Computed values

formula, symmetry, case, theory, remark, net spin on all the Fe atoms [electrons], net spin on all the Hf atoms [electrons], net spin on all the O atoms [electrons], net spin on all the Zr atoms [electrons]
hafnium zirconate, Pc, "substitutional Fe impurity at the Hf site (FeHf), polar orthorhombic phase, Hf and Zr in alternate (001) planes, charge 0, spin 3, about C1 symmetry", DD-PBE0 on HSE06 geometries, "a lower, rearranged state exists", 4.26, 0.00, 1.73, 0.01